First-principles data

DFT (r2SCAN) gives Sr3TeS2 [P63/mmc] a density of 4.09 g/cm³ and a cohesive energy of 4.53 eV/atom. DFT (r2SCAN) gives CaGaSn [P63/mmc] a density of 4.95 g/cm³, an energy above competing phases of -21 meV/atom, a cohesive energy of 3.32 eV/atom and a states at Fermi level of 0.10 per eV per atom.